Relaxed structures from a DFT study of the reaction Ir(CH2CHCH2)(CO)3* → Ir(CH2CCH2)(CO)3* + H* on Ir(111) precovered with 5.6 NH per nm²

They can include metastable forms and reference structures, such as a clean host or a free molecule. Learned potentials proposed many of the starting structures, and made any amorphous part.

A slab (H9Ir150N9), relaxed in rev-vdW-DF2 with the first 100 atoms held:
168
Lattice="13.643 0 0 -6.8215 11.8152 0 0 0 30" pbc="T T F"
Ir 1.364 0.788 6
Ir 4.093 0.788 6
Ir 6.821 0.788 6
Ir 9.55 0.788 6
Ir 12.279 0.788 6
Ir 0 3.151 6
Ir 2.729 3.151 6
Ir 5.457 3.151 6
Ir 8.186 3.151 6
Ir 10.914 3.151 6
Ir -1.364 5.514 6
Ir 1.364 5.514 6
Ir 4.093 5.514 6
Ir 6.822 5.514 6
Ir 9.55 5.514 6
Ir -2.729 7.877 6
Ir 0 7.877 6
Ir 2.729 7.877 6
Ir 5.457 7.877 6
Ir 8.186 7.877 6
Ir -4.093 10.24 6
Ir -1.364 10.24 6
Ir 1.364 10.24 6
Ir 4.093 10.24 6
Ir 6.822 10.24 6
Ir 0 0 8.228
Ir 2.729 0 8.228
Ir 5.457 0 8.228
Ir 8.186 0 8.228
Ir 10.914 0 8.228
Ir -1.364 2.363 8.228
Ir 1.364 2.363 8.228
Ir 4.093 2.363 8.228
Ir 6.822 2.363 8.228
Ir 9.55 2.363 8.228
Ir -2.729 4.726 8.228
Ir 0 4.726 8.228
Ir 2.729 4.726 8.228
Ir 5.457 4.726 8.228
Ir 8.186 4.726 8.228
Ir -4.093 7.089 8.228
Ir -1.364 7.089 8.228
Ir 1.364 7.089 8.228
Ir 4.093 7.089 8.228
Ir 6.821 7.089 8.228
Ir -5.457 9.452 8.228
Ir -2.729 9.452 8.228
Ir 0 9.452 8.228
Ir 2.729 9.452 8.228
Ir 5.457 9.452 8.228
Ir 0 1.575 10.456
Ir 2.729 1.575 10.456
Ir 5.457 1.575 10.456
Ir 8.186 1.575 10.456
Ir 10.914 1.575 10.456
Ir -1.364 3.938 10.456
Ir 1.364 3.938 10.456
Ir 4.093 3.938 10.456
Ir 6.822 3.938 10.456
Ir 9.55 3.938 10.456
Ir -2.729 6.301 10.456
Ir 0 6.301 10.456
Ir 2.729 6.301 10.456
Ir 5.457 6.301 10.456
Ir 8.186 6.301 10.456
Ir -4.093 8.665 10.456
Ir -1.364 8.665 10.456
Ir 1.364 8.665 10.456
Ir 4.093 8.665 10.456
Ir 6.821 8.665 10.456
Ir -5.457 11.027 10.456
Ir -2.729 11.027 10.456
Ir 0 11.027 10.456
Ir 2.729 11.027 10.456
Ir 5.457 11.027 10.456
Ir 1.364 0.788 12.684
Ir 4.093 0.788 12.684
Ir 6.821 0.788 12.684
Ir 9.55 0.788 12.684
Ir 12.279 0.788 12.684
Ir 0 3.151 12.684
Ir 2.729 3.151 12.684
Ir 5.457 3.151 12.684
Ir 8.186 3.151 12.684
Ir 10.914 3.151 12.684
Ir -1.364 5.514 12.684
Ir 1.364 5.514 12.684
Ir 4.093 5.514 12.684
Ir 6.822 5.514 12.684
Ir 9.55 5.514 12.684
Ir -2.729 7.877 12.684
Ir 0 7.877 12.684
Ir 2.729 7.877 12.684
Ir 5.457 7.877 12.684
Ir 8.186 7.877 12.684
Ir -4.093 10.24 12.684
Ir -1.364 10.24 12.684
Ir 1.364 10.24 12.684
Ir 4.093 10.24 12.684
Ir 6.822 10.24 12.684
Ir 10.92 0.007 14.921
Ir 1.361 2.362 14.888
Ir 4.096 2.364 14.886
Ir 6.826 2.357 14.903
Ir 9.546 2.374 14.907
Ir 12.264 2.354 14.917
Ir -2.732 4.731 14.883
Ir -0.009 4.719 14.892
Ir 2.737 4.728 14.888
Ir 5.461 4.738 14.906
Ir 8.189 4.732 14.94
Ir -1.37 7.087 14.907
Ir 1.358 7.096 14.904
Ir 4.103 7.096 14.909
Ir 6.829 7.093 14.899
Ir 9.542 7.091 14.927
Ir -2.721 9.45 14.885
Ir 8.177 9.446 14.904
Ir -0.004 9.453 14.855
Ir 2.718 9.459 14.904
Ir 5.462 9.453 14.897
Ir -4.105 11.81 14.91
Ir -1.362 11.811 14.912
Ir 1.358 11.808 14.92
Ir 6.816 11.803 14.928
Ir 0.038 1.602 17.074
Ir 2.692 1.618 17.076
Ir 8.159 1.578 17.131
Ir 6.808 3.885 17.129
Ir 1.379 3.955 17.065
Ir -0.019 6.253 17.06
Ir 2.731 6.287 17.066
Ir 5.411 6.318 17.124
Ir -1.358 8.614 17.145
Ir 4.018 8.611 17.126
Ir -4.033 8.698 17.134
Ir -0.049 11.025 17.134
Ir -2.722 11.096 17.127
Ir 5.444 1.543 17.15
Ir 10.965 1.578 17.24
Ir -1.273 3.961 17.159
Ir 4.046 3.959 17.177
Ir 8.153 6.314 17.213
Ir -2.686 6.36 17.153
Ir 1.351 8.623 17.161
Ir 6.832 8.632 17.228
Ir 2.672 11.003 17.203
Ir 9.512 3.965 17.28
Ir -5.426 11.103 17.274
Ir 5.468 11.066 17.258
N 9.472 0.805 18.416
N 5.419 3.13 18.407
N 11.022 3.205 18.424
N 9.598 5.622 18.441
N -0.022 9.441 18.395
N 4.048 10.149 18.405
N -3.986 10.251 18.427
N 6.732 7.028 18.467
N 6.843 10.246 18.453
H 9.462 0.793 19.441
H 5.411 3.124 19.43
H 11.044 3.206 19.448
H -0.03 9.421 19.419
H 4.026 10.156 19.43
H 9.591 5.625 19.466
H 6.73 7.015 19.493
H -3.973 10.26 19.452
H 6.838 10.25 19.479
